Calculated properties

1. Al3Sc (Pm-3m), anti-phase boundary on the (111) plane, fault vector 1/2[1-10]: r2SCAN meta-GGA (remark: rough) excess volume per unit fault area, ΔV/A 0.19 Å
2. wurtzite GaN (P63mc), interstitial F next to interstitial H, charge +1, spin 1/2, about C1 symmetry, nucleus: Ga with 4 N at 1.93 to 1.96 Å, 4.32 Å from the atom with the most spin: PBEsol on HSE06 geometries (remark: a lower, rearranged state exists) ⁶⁹Ga quadrupole coupling constant -6.72 MHz, Voronoi atomic spin population ρ 0.010 electrons
3. wurtzite-structure Zn0.67Mg0.33O with 12.5% cation-site occupancy by lanthanum and 6.25% charge-compensating metal-site vacancies, cell and ions relaxed to zero stress, single Zn23Mg16La6O48 SQS cell: r²SCAN+rVV10 (remark: not checked against measurements) static relative permittivity εr normal to c at constant strain 10.33, static dielectric constant along c at fixed strain 12.91
4. NaCl-type MgO–BeO superlattice with (111) orientation, repeat unit of 5 + 1 cation layers, cell fully relaxed in C2/m, pseudocubic a, b, c from shortest to longest: PBEsol on r²SCAN+rVV10 geometries (remark: this method missed its lab check) high-frequency dielectric constant along a 3.13, high-frequency dielectric constant along b 3.13, optical dielectric constant along the c axis 3.14
5. bare Cu(111), dichlorobis(cyclopentadienyl)hafnium adsorbed on a full inhibitor layer of acetylacetone (enol) (bound by Hacac → C5H7O2* + ½ H2; 2.7 per nm²), less one molecule per cell,, 1.48 nm² cell: rev-vdW-DF2//r²SCAN+rVV10 (remark: not checked against measurements; the inhibitors move aside, over an unknown barrier) molecular ΔE_ads (negative for binding) -0.84 eV
6. a single Ru adatom on Ta(110) under 1.5% of biaxial tension: DFT (PBEsol) (remark: the same calculation in r2SCAN+rVV10 missed its lab check on metal adatoms) adatom adsorption energy E_ads (gas-phase atom as zero, negative if bound) -7.791 eV
7. a-In-Ga-O (In:Ga = 3:1) containing an O_i defect, site relaxing to a peroxide at q = 0, d(O–In) = 2.09, 2.23 Å on the first O and 2.20, 2.22 Å on the second, EF = E_CBM, μ_O = ½E(O2): r2SCAN meta-GGA (remark: a learned potential made the glass; not checked against measurements, and a related check on crystals missed; one site in one model) E_form, charge state 0 0.88 eV, E_form, charge state -2 0.09 eV
8. Hf(NMe2)4 adsorbed on a free monolayer of h-BN, molecularly adsorbed at 0.74 per nm²: HSE06-D3//r²SCAN+rVV10 (remark: not checked against measurements) E_slab+ads − E_slab − E_ads,free -0.71 eV
9. MoCl5 adsorbate on a tetragonal MoSi2(112) slab with Si termination and a pre-existing Si adlayer of 16.9 atoms/nm², 1.24 nm² surface supercell: rev-vdW-DF2 (remark: the surface itself rearranges; the layer rearranges into a lower form than its reference; the layer has a lower arrangement that the search missed) minimum adsorbate–surface Mo–Si distance 2.53 Å, minimum adsorbate–surface Cl–Si distance 2.18 Å, maximum Mo–Cl bond distance in the adsorbate 2.71 Å
10. amorphous SiO2 surface bearing 4.1 OH groups per nm², reaction C5H15N2OSi* + H* → C5H16N2OSi at a full inhibitor layer of tris(dimethylamino)(methyl)silane (bound by SiMe(NMe2)3 + H* → SiC5H15N2* + C2H7N; 1.4 per nm²), 1.45 nm² surface unit cell: r²SCAN+rVV10 (remark: this method missed its lab check on layers' densities and losses; one patch of a glass that a learned potential made; the slab has a lower form) reaction energy to the separated products 5.09 eV
11. Al2O3 (R-3c), corundum-type structure, in uniaxial strain normal to (11-20), lateral lattice held: HSE06 on r²SCAN geometries (remark: past the first instability in r2SCAN; on a coarse k-mesh that may miss the band edges) energy gap Eg at the strain of maximum r2SCAN stress 5.71 eV
12. gas-phase dissociative electron attachment e⁻ + TaCl(NMe2) → Ta(NMe2)⁻ + Cl: r²SCAN-D4//ωB97X-D3(BJ) (remark: not checked against measurements; a ground state's spin is unsure) thermochemical reaction threshold ΔE(0 K) 4.97 eV
13. Be on Ta's site in amorphous Ta2N, mean over sites: r2SCAN meta-GGA (remark: not checked against measurements; a learned potential made the glass; sites were chosen for an easy hop of the host's atom) activation barrier for a jump into an adjacent vacant Ta site 0.87 eV
14. C (Fd-3m), Y on C's site, neutral, 1 unpaired electron: PBEsol (partly with r²SCAN force constants) + T-matrix (remark: not checked against measurements; leaves out scattering by the defect's spin or reorientation; from a small supercell, whose images affect the defect strongly; rough, as an atom is too loosely held to be harmonic; rough, as its distortion may be an artifact of one k-point) resonance frequency for phonon scattering 1.5 THz
15. a vacancy of S in free-standing monolayer MoS2 (2H) under 2% biaxial tension: r²SCAN+rVV10 (remark: not checked against measurements) ΔHf for q = 0 with α-S as the reservoir 3.24 eV, formation energy at q = 0 under molybdenum-rich conditions 1.88 eV, formation energy at q = 0 under sulfur-rich conditions 3.24 eV
16. CaNi2Ge2 (I4/mmm), r2SCAN structure: HSE06 + Boltzmann transport with a constant mean free path (remark: the same calculation in r2SCAN missed its lab check) 295 K ordinary Hall coeff. (low field, B along a, − for electrons, + for holes) 0.207 ×10⁻¹⁰ m³/C, normal Hall coefficient at 295 K in a weak magnetic field parallel to c (negative for n-type conduction) 0.959 ×10⁻¹⁰ m³/C, ordinary Hall effect (OHE) coefficient averaged over orientations at 295 K (weak field, negative for electrons) 0.458 ×10⁻¹⁰ m³/C
17. the aqueous cleavage of the Si-O bond of Si(OH)2-O in the ring Si(OH)2O(SiH2O) (a cluster model of strained SiO2) by HF with H3O⁺, 3 further explicit waters, etchant at 1 mol/L, its parts already together, an alternative to the lowest path found, associative path: r²SCAN-D4/SMD//B3LYP-D4 (remark: this method missed its lab check; a structure keeps a stray imaginary mode) maximum Gibbs energy rise from the reactants or any minimum to a later transition state at 25 °C 38.2 kJ/mol
18. LiNbO3 (R3c), LiNbO3 prototype, isotropic in-plane tensile strain in (0001), out-of-plane dimension relaxed: r2SCAN meta-GGA mean in-plane Cauchy stress at a biaxial strain of 0.8% 1.76 GPa, mean in-plane Cauchy stress at a biaxial strain of 2% 4.06 GPa, mean in-plane Cauchy stress at a biaxial strain of 4% 7.34 GPa
19. elementary step C2H6* + * → C2H5* + H* on Ni(111): harmonic transition-state theory on RPBE//rev-vdW-DF2 base-10 logarithm of the per-site reverse rate constant in s⁻¹ at 300 °C and unit coverages 9.2, log10 of the reaction probability per incident gas molecule at 300 °C -12.4
20. H-terminated Si(111) (one H per top Si atom) with 10.4 H per nm² additionally adsorbed, removal of one surface atom as SiH2(g), surface unit cell of 1.15 nm²: r²SCAN+rVV10 (remark: not checked against measurements; a rebuilt layer, which a real surface needn't reach; an upper bound) removal energy at the easiest site found, with any ligands taken from the surface 4.98 eV
21. gaseous Mg(SiH3)2: PBE0-D3(BJ) dipole moment 0.01 D, ε_HOMO -6.56 eV, calculated ΔE_HOMO-LUMO 5.18 eV, E_ZPVE 124.1 kJ/mol, standard molar entropy S°_m(298 K) 350 J/(mol K), harmonic wavenumber of the strongest infrared band 828 cm⁻¹
22. bare W(110), inhibitor layer of pentanenitrile (bound by BuCN → C5H8N* + ½ H2), 1.48 nm² cell: rev-vdW-DF2//r²SCAN+rVV10 (remark: r2SCAN+rVV10 missed its lab check on layers' densities and losses) saturation coverage, until sites run out or further molecules gain over 2.0 eV less than the first 2.7 molecules per nm²
23. monoclinic HfO2, pair made of a C-on-O substitution and an O-site vacancy, charge +1, spin 1/2, on the O site with 4 Hf at a mean 2.20 Å and the O site with 3 Hf at a mean 2.08 Å, about C1 symmetry, nucleus: Hf with 6 O at 2.05 to 2.28 Å and 1 C at 2.37 Å, 2.37 Å from the atom with the most spin: r²SCAN on HSE06 geometries (remark: this charge is never the stable one; the isotropic part lacks core polarization) isotropic component of the ¹⁷⁷Hf hyperfine tensor 25.0 MHz, axial hyperfine constant b of hafnium-177 with A∥ = a + 2b 5.39 MHz
24. AlN (P6_3mc), Fe replacing Al at an edge-type threading dislocation with an a-type Burgers vector, Burgers vector 1/3⟨11-20⟩, line along [0001], glide plane (1-100), core structure: 4 ring, one defect per 10.0 Å of line: r2SCAN meta-GGA (remark: this method missed its lab check in Si; the clean core has a lower form, which was corrected for; the core shifts or is rebuilt, so it depends on the defects' spacing) Eb to the dislocation (Eb > 0 attractive), EF at midgap, q_core = -1, q_bulk = 0 1.26 eV, Eb to the dislocation (q = +1, Eb > 0 attractive) 1.31 eV, Eb to the dislocation (q = 0, Eb > 0 attractive) 0.79 eV, Eb to the dislocation (q = -1, Eb > 0 attractive) 1.90 eV